First-principles data

Ni2Co (space group Fmmm, No. 69)
functional: rMS-RPBEl
calculated electronic band gap: 0.0 eV

Lu3O4Br (space group P4/mmm, No. 123), on the lattice of La3O4Br
functional: optB86b-vdW
calculated electronic band gap: 1.7 eV

AlIn2As3 (space group P3m1, No. 156)
functional: DFT (LDA)
calculated electronic band gap: 0.2 eV

Mg6SSe5 (space group C2/m)
functional: evGW@r2SCAN
calculated electronic band gap: 3.6 eV